Simulation summary

| Compound | Symmetry | System | Method | Result |
|---|---|---|---|---|
| NbCl3I | C2/m | Se on the Cl site (2-fold site), 1 out of 18 | LC-ωPBE | theoretical ε(lowest unoccupied) − ε(highest occupied) 5.878 eV; total magnetic moment per cell 1 Bohr magnetons; largest local spin magnetic moment μ_spin 0.702 Bohr magnetons |
| ordered Sn0.375Ge0.4375Si0.1875 | Pm | neutral Ge monovacancy (site 2 of 7), 32-atom supercell | HSE06 hybrid DFT | theoretical ε(lowest unoccupied) − ε(highest occupied) 0.000 eV |
| Co2BaF6 | P-31m | Fe on the Co site, 1 out of 6 | AM05 | theoretical ε(lowest unoccupied) − ε(highest occupied) 0.000 eV |
| PdSi3P2 | P1 | - | SCAN | theoretical ε(lowest unoccupied) − ε(highest occupied) 0.162 eV |